Computed values

[r2SCAN+rVV10] ZrWMo2S8 (space group P3m1), Fe-for-Mo substitution (FeMo) (site 2 of 2), 1 in 8: ΔE_sub = 3.17 eV
[DFT-r2SCAN] (010) Ca3Ga4Al2 surface (space group C2/m), 4.4 Å film: work function Φ = 2.64 eV